DFT results

The reaction Si-H* + Hacac → Si-acac* + H2 (Hacac = acetylacetone (enol)) on 2×1-reconstructed Si(100) with both atoms of each dimer terminated by one H apiece (A = 1.18 nm² per cell) was studied in r²SCAN+rVV10, where its final-state (FS) bond length of the new O–Si bond equals 1.80 angstrom. The reaction C8H11O3Si* + H* → C8H12O3Si at a full inhibitor layer of trimethoxy(phenyl)silane (bound by SiPh(OMe)3 + H* → SiC8H11O2* + CH4O; 2.1 per nm²) on amorphous SiO2 with 4.1 OH per nm² (1.45 nm² cell) was studied in r²SCAN+rVV10 (remark: one patch of a glass that a learned potential made; the reference surface relaxed to a lower form; the slab has a lower form), where its final-state (FS) bond length of the new O–Si bond equals 1.66 angstrom. Within r²SCAN+rVV10, the reaction H2O(g) → OH* + H* (dissociative adsorption; OH goes to the Si atom and H to the C atom) at two bonded surface atoms (bare Si and bare C) on otherwise hydrogen-covered 4H-SiC(11-20) (A = 1.07 nm² per surface cell) is found to have a formed O-Si bond length in the final state (FS) of 1.66 angstrom and a formed H-C bond length in the final state (FS) of 1.10 angstrom. Within r²SCAN+rVV10, the reaction C6H5S* + H2O → PhSH + OH* at a full inhibitor layer of benzenethiol (bound by PhSH + NH2* → C6H5S* + NH3; 3.4 per nm²) on amorphous Si3N4 with 4.3 NH2 and 4.3 NH per nm² (1.16 nm² cell) (remark: its edge-sharing tetrahedra may be unusually reactive; one patch of a glass that a learned potential made; the slab has a lower form) is found to have a final-state (FS) bond length of the new O–Si bond of 1.65 angstrom.